Calculated properties

Q: What does optB88-vdW give for Zn substituting for In (Zn_{In}) (4-fold site) in CaIn5O8 in No. 216 (substitution level 1/20) (remark: doubtful: it includes the strain energy of another functional's geometry)?
A: The substitution energy is -0.58 eV.

Q: What does GGA-PBEsol give for Tl substituting for In in BiInO3 in R3c (1 in 8)?
A: The substitution energy is 2.38 eV.

Task: estimate the HSE result for Si substituting for Ga (Si_{Ga}) in ScAuGa in No. 187 (substitution level 1/12).
Answer: substitution energy 0.10 eV

Q: What does optB88-vdW give for Pd substituting for Cu in Ca4Cu in Pm-3m (1 in 8) (remark: doubtful)?
A: The substitution energy is -1.37 eV.

Task: estimate the GGA-PBEsol result for Zn substituting for Al (Zn_{Al}) in Sc3AlO in No. 221 (substitution level 1/8).
Answer: substitution energy 0.20 eV

Q: What does DFT-LDA give for Br substituting for Se (Br_{Se}) in Ge4SeTe3 in No. 8 (substitution level 1/4)?
A: The substitution energy is 0.15 eV.

Task: estimate the r²SCAN result for Mn substituting for Mg (Mn_{Mg}) in CaIrO3-type MgGeO3 (substitution level 1/6).
Answer: substitution energy 2.20 eV

Task: estimate the r2SCAN+rVV10 result for Pd substituting for In (Pd_{In}) (3-fold site) in In3Se4 in No. 166 (substitution level 1/12) (remark: doubtful).
Answer: substitution energy 1.18 eV

Task: estimate the r²SCAN result for Mg substituting for Ga (Mg_{Ga}) in D03 Fe3Ga (substitution level 1/8).
Answer: substitution energy 1.14 eV

Q: What does HSE give for In substituting for Sn in Ni2SnAs in Pmmn (1 in 8)?
A: The substitution energy is 0.15 eV.

Task: estimate the HSE result for Ta substituting for Hf (Ta_{Hf}) in Hf2Ge in No. 140 (substitution level 1/16).
Answer: substitution energy 0.42 eV

Task: estimate the DFT-LDA result for Tl substituting for Hg in AgHg2BS4 in Pmn21 (1 in 8) (remark: doubtful: it includes the strain energy of another functional's geometry).
Answer: substitution energy 0.74 eV

Task: estimate the MS0 result for Ir substituting for Ta (Ir_{Ta}) in 211 MAX phase Ta2AlC (substitution level 1/16) (remark: doubtful: it includes the strain energy of another functional's geometry).
Answer: substitution energy 2.24 eV

Q: What does r²SCAN give for N substituting for Se (N_{Se}) in stannite Cu2CdSnSe4 in No. 121 (substitution level 1/16)?
A: The substitution energy is 2.42 eV.

Task: estimate the r²SCAN result for B substituting for C (B_{C}) in KCN6O2 in No. 2 (substitution level 1/4).
Answer: substitution energy 0.09 eV

Task: estimate the MACE-MPA-0 (machine-learned potential) result for N substituting for C (N_{C}) (next to 2 Ta and 4 Ti) in Ti5Ta3C4 in No. 8 (substitution level 1/8).
Answer: substitution energy -1.34 eV